* wurtzite GaN, point defect Pd(Ga), total spin moment of 2 μB in the +1 charge state and 3 μB in the 0 charge state: HISS (remark: this method missed its lab check) (+1/0) thermodynamic transition level above the valence band edge 0.66 eV, (+1/0) thermodynamic transition level below the conduction band edge 3.40 eV
* Si2N2O (space group Cmc21), vacancy of O next to interstitial H, in its lowest form at each charge: DD-r2SCAN (remark: not checked against measurements) (-1/-2) thermodynamic transition level above the valence band edge 7.43 eV, dε(-1/-2)/dP, referenced to the VBM 33 meV/GPa, pressure coefficient of EC − ε(-1/-2) 30 meV/GPa
* tetragonal PbTiO3 (space group P4mm, No. 99), point defect Si(O), Wyckoff 1b site, 1-fold coordinated by Ti, mean neighbour distance 1.76 Å: r2SCAN with HSE06 band edges (remark: a charge may not be stable; a lower state may be missing; the host's gap is unsure) (+2/-2) thermodynamic transition level above the valence band edge 2.36 eV, (+2/-2) thermodynamic transition level below the conduction band edge 0.70 eV
* diamond-cubic Ge, point defect Au(Ge): DD-RSH-CAM (remark: an unsure finite-size correction; spin-orbit coupling matters here, and is left out; less sure for a partly filled d or f shell; a charge may not be stable; this method missed its lab check) (+1/0) thermodynamic transition level above the valence band edge 0.08 eV, (+1/0) thermodynamic transition level below the conduction band edge 0.63 eV; vs experiment: Ge (Fd-3m): defect level above the valence band = 0.04 eV (for Au, donor, substitutional), defect level below the conduction band = 0.71 eV (for Au, donor, level E1)